Q: What does r2SCAN give for Ni₂YZn₄ in P4₂/mnm?
A: The nearest neighbours (Ni–Zn) is 2.45 Å and the nearest neighbours (Y–Ni) is 2.82 Å.